According to rev-vdW-DF2, the B$_2$H$_6$ adsorption complex on clean Rh(111) (coverage 1.01 per nm², reacted: split into B2H5 (on Rh) and H (on Rh), 2 B-H bonds opened) has a shortest bond from adsorbate B to surface Rh of 2.15 Å.